Calculated properties

F-terminated amorphous Al$_{2}$O$_{3}$ (7.2 F nm⁻²), surface Al atom (bonded to 2 F and 2 O, and to O of the adsorbate; 1.2 Å below the adsorbate-free surface's top heavy atom) beside adsorbed atomic O, θ = 0.90 nm⁻² by PBEsol ΔSCF on r²SCAN+rVV10 geometries (remark: its lab check passed, but had no case like this; one small patch, and a learned potential made the glass; the surface is metastable, as it has a lower form; its calibration, in a metal, may not carry over; a bond of the surface opens) -> E$_{B}$(Al 2p3/2) (adsorbate-free surface E$_{vac}$ = 0, calibrated to one experimental line) 80.30 eV